First-principles data

crystal & symmetry & system & theory & remark & result \\
\hline
LaPtSbO6 & P312 & - & GGA-PBEsol & - & cell volume per atom 13.8 Å^3/atom \\
B$_{6}$P$_{3}$AsSb$_{2}$ & P3m1 & - & MACE-MPA-0 (machine-learned potential) & - & polycrystalline shear modulus in the Voigt-Reuss-Hill approximation 61.80 GPa; polycrystalline Young's modulus (Hill) 162.5 GPa; elastic stiffness c11 218.4 GPa; elastic stiffness c12 93.41 GPa; elastic stiffness c13 100.8 GPa; elastic stiffness c33 305.2 GPa \\
TiIrSi & Pnma & +1% uniaxial strain along [001] & MGGAC & - & N(E) within ~0.4 eV of E$_{F}$ 0.602 states/eV per atom \\
Cu$_{5}$AuSn$_{2}$ & Amm2 & -2.25% biaxial strain parallel to (001), zero out-of-plane strain & r²SCAN & - & N(E) within ~0.2 eV of E$_{F}$ 0.238 states/eV per atom; E(ε) − E(0) 15.10 meV per atom; average of the two in-plane principal stresses (tension taken as positive) -7.270 GPa \\
TiNb$_{2}$Ru$_{4}$Al & R$\bar{3}$m & (0001)-plane biaxial strain: +1% & r²SCAN & - & cell parameter a 4.411 Å; lattice constant c 21.34 Å; D$_{calc}$ 9.210 g/cm³; mean NN distance 2.654 Å; smallest first-neighbour distance of aluminum 2.670 Å; maximum distance from Al to its first-shell neighbors 2.701 Å \\
TiZr3SSe7 & P3m1 & +3.6% biaxial strain in the (0001) plane & HSE06+D3 & - & calculated minimum direct energy gap 0.895 eV; E(ε) − E(0) 26.28 meV per atom; average of the two in-plane principal stresses (tension taken as positive) 4.405 GPa \\
Ag$_{5}$In$_{2}$ & P$\bar{1}$ & - & PET-OMat-S (machine-learned potential) & without LO-TO splitting & maximum zone-center phonon frequency (no LO-TO splitting) 132 cm^-1 \\
Fe$_{2}$In$_{3}$ & P$\bar{3}$m1 & (0001)-plane biaxial strain: +2% & GGA-PBEsol & - & cell volume per atom 18.8 Å^3/atom \\